First-principles data

HSE06 gives Sn2H2Cl4 (P21/c) (at 1 GPa) a calculated band gap of 4.30 eV.
rev-vdW-DF2 predicts that NbS (P-6m2) (+0.75% uniaxial strain along [1-100]) has a calculated band gap of 0.00 eV.
HSE12s gives FeInO$_4$ (No. 109) a calculated band gap of 0.40 eV.
r²SCAN+rVV10 gives TiNiCu$_4$Al$_2$ (No. 47) (ε$_{biax}$ = -2% in the (010) plane) a calculated band gap of 0.00 eV.
LDA gives GeBr$_4$ (No. 121) (P = 1.5 GPa) a calculated band gap of 2.67 eV.
HSE06 gives KRbCd2Sb2Cl12 (C2) (on the lattice of KRbCd2Ir2Cl12) a calculated band gap of 4.19 eV.
HSE06 gives YAl$_2$CNO (No. 166) (lattice parameters set to ScAl$_2$CNO values) a calculated band gap of 0.78 eV.
AM05 gives ZrPtSi (No. 62) a calculated band gap of 0.00 eV.
HSE06 predicts that AlBiTe (No. 36) (lattice parameters set to AlBiSe values) has a calculated band gap of 0.00 eV.
PBEsol gives Ti$_5$Mo$_4$Fe (No. 123) a calculated band gap of 0.00 eV.
PBEsol+DMFT gives FeCo$_4$Si (No. 12) a calculated band gap of 0.00 eV.
TM predicts that AlSiSbN$_4$ (No. 146) has a calculated band gap of 1.67 eV.
HSE06 predicts that NaLuRhSb (P-43m) has a calculated band gap of 0.00 eV.
GW (G0W0 from r²SCAN) gives Pb$_2$SnS$_3$ (No. 59) (ε$_{biax}$ = -1% in the (001) plane) a calculated band gap of 1.19 eV.
WC predicts that Ge7Se6Te (C2/m) has a calculated band gap of 0.00 eV.
HSE06+D3 predicts that LiO$_2$Br (No. 138) (ε$_{biax}$ = +1.2% in the (001) plane) has a calculated band gap of 3.24 eV.